gas-phase formation of TiHF3 and SiH3SiH2F from TiF4 and Si2H6 via ligand exchange by PBE0-D3(BJ)//ωB97X-D3(BJ) (remark: not checked against measurements) => activation enthalpy at 298 K (from separated reactants, singlet path) 104.9 kJ/mol
the gas-phase abstraction Ru(EtCp)(dmpd) + CH3 → Ru(cyclo[C(CH2CH2)CHCHCHCH])(dmpd) + CH4, dmpd: 2,4-dimethylpentadienyl by PW6B95-D3(BJ)//ωB97X-D3(BJ) (remark: the same calculation in ωB97M-V missed its lab check on activation energies) => activation enthalpy at 298 K (from separated reactants, doublet path) 42.7 kJ/mol
gas-phase ligand substitution of Zn(CH3)2 with SiH3N(CH3)2, giving Zn(N(CH3)2)(CH3) and releasing SiH3CH3 by CCSD(T)//ωB97X-D3(BJ) (remark: not checked against measurements; its basis overbinds saddles with such heavy atoms, so the barrier is probably too low) => activation enthalpy at 298 K (from separated reactants, singlet path) 66.6 kJ/mol
gas-phase oxidative-addition pathway from RhCl(CO) + HI to RhHClI(CO) by r2SCAN-D4//ωB97X-D3(BJ) (remark: the same calculation in ωB97M-V missed its lab check on activation energies) => activation enthalpy at 298 K (from separated reactants, singlet path) -57.3 kJ/mol
gas-phase formation of SiH2Cl2 and SiH3SiH2Cl from SiHCl3 and Si2H6 via ligand exchange by r2SCAN-D4//ωB97X-D3(BJ) (remark: not checked against measurements) => activation enthalpy at 298 K (from separated reactants, singlet path) 171.2 kJ/mol
gas-phase reaction InBr3 + H2S → InBr2(SH) + HBr by r2SCAN-D4//PBE0-D3(BJ) (remark: not checked against measurements; the saddle lies below the separated products; the barrier from the reactants' complex may be much higher) => activation enthalpy at 298 K (one step, from separated reactants) 2.2 kJ/mol
gas-phase reaction CH3C(CH2)OH → CH3CCH + H2O by RPBE//PBE0-D3(BJ) (remark: the same calculation in ωB97M-V missed its lab check on main-group barriers) => activation enthalpy at 298 K (one step) 304.7 kJ/mol
gas-phase reaction Ta(tBu)Cl4 → TaHCl4 + Me2C=CH2 by ωB97M-V//PBE0-D3(BJ) (remark: not checked against measurements) => activation enthalpy at 298 K (one step) 88.2 kJ/mol, Gibbs energy of activation at 298 K and 1 bar (one step) 94 kJ/mol, Gibbs energy of activation at 500 K and 1 bar (one step) 98 kJ/mol, Gibbs energy of activation at 700 K and 1 bar (one step) 102 kJ/mol